Calculated properties

formula, case, functional, remark, lower bound for the base-10 logarithm of the ratio of uptake rates on H-passivated Si versus SiO₂ at 250 °C, lower bound for the base-10 logarithm of the ratio of uptake rates on H-passivated Si versus SiO₂ at 350 °C, upper limit of log10 selectivity (ratio of uptake rates) for H-terminated Si over SiO₂ at 250 °C, upper limit of log10 selectivity (ratio of uptake rates) for H-terminated Si over SiO₂ at 350 °C
"2×1 reconstruction of Si(100) saturated with one H per dimer atom, compared against amorphous SiO₂ carrying 4.1 OH per nm²", "initial uptake of tricarbonyl(trimethylenemethane)ruthenium after the inhibitor trimethoxy(propyl)silane (100 Pa; a layer with a one-molecule gap in each cell wherever it stays), P_prec = 10 Pa", transition-state theory on r²SCAN+rVV10 (no better than guessing on published processes), "this method missed its lab check on sticking probabilities; first steps on ideal surfaces, not a film's selectivity; one patch of a glass that a learned potential made; the limits are for a further step that takes 1 s or no time; the reference surface relaxed to a lower form; the slab has a lower form; this approach missed its lab check on selectivity; uptake on H-terminated Si is rough", -7.7, -6.6, -6.2, -3.3